According to PBEsol on HSE06 geometries, the Be_C-H_i complex in C (carbon) (No. 227) (charge 0, spin 1/2, about Cs symmetry, nucleus: Be with 1 H at 1.25 Å and 4 C at 1.58 to 1.87 Å, part of the defect, 1.8 Å from the atom with the most spin) (remark: probably depends on the cell's size) has an isotropic ⁹Be hyperfine coupling a of -2.82 MHz, an axial ⁹Be hyperfine coupling b (A∥ = a + 2b) of -2.01 MHz, a quadrupole coupling eQVzz/h of ⁹Be of -2.27 MHz and a net spin on the atom (in its Voronoi cell) of 0.061 electrons.